First-principles data

BaAl3Ge in I4mm by r2SCAN meta-GGA → (ρλ)_max (worst transport axis) 27.7 ×10⁻¹⁶ Ω m²
Zr2TiGa in P4/mmm by r2SCAN meta-GGA → (ρλ)_max (worst transport axis) 30.4 ×10⁻¹⁶ Ω m²
PrNi4B in P6/mmm by r2SCAN meta-GGA → (ρλ)_max (worst transport axis) 29.3 ×10⁻¹⁶ Ω m²
CaRhPt2B in P4/mmm by r2SCAN meta-GGA → (ρλ)_max (worst transport axis) 101 ×10⁻¹⁶ Ω m²
YScO2 in R-3m by r2SCAN meta-GGA → (ρλ)_max (worst transport axis) 270 ×10⁻¹⁶ Ω m²
CrFe2Ni in I4/mmm by r2SCAN meta-GGA → (ρλ)_max (worst transport axis) 10.0 ×10⁻¹⁶ Ω m², degree of spin polarization of the current -9 %
Sc4Rh2InGa in R-3m by r2SCAN meta-GGA → (ρλ)_max (worst transport axis) 12.6 ×10⁻¹⁶ Ω m²
Sr2GaSi in Amm2 by r2SCAN meta-GGA → (ρλ)_max (worst transport axis) 173 ×10⁻¹⁶ Ω m²